Calculated properties

Crystal  Case  Method  Remark  Result
SiMe3(OMe) adsorbed on Si(100)-(2×1), with one H on each dimer atom  associative (non-dissociative) adsorption at 0.85 nm⁻²  r2SCAN+rVV10  -  shortest non-bonded adsorbate O to surface H distance 2.46 Å; largest change in Si–C bond distance upon adsorption 0.012 Å
Fe(CO)$_{5}$ adsorbed on α-cristobalite SiO$_{2}$(101) with 4.9 × 10¹⁴ single silanols per cm²  associative (non-dissociative) adsorption at 0.61 nm⁻²  r2SCAN+rVV10  -  shortest non-bonded adsorbate O to surface H distance 2.45 Å
Mo(CO)₆ adsorbate on hydroxylated rutile SnO₂(110) with surface densities of 4.7 nm⁻² terminal OH and 4.7 nm⁻² bridging OH  undissociated, 0.78 molecules/nm²  r2SCAN+rVV10  -  shortest non-bonded adsorbate O to surface H distance 2.41 Å
butanal adsorbed on β-Si3N4(0001) with 6.0 NH2 and 6.0 NH per nm²  associative (non-dissociative) adsorption at 0.67 nm⁻²  r2SCAN+rVV10  at best metastable, as a reacted form is lower in r2SCAN+rVV10  shortest non-bonded adsorbate O to surface H distance 2.34 Å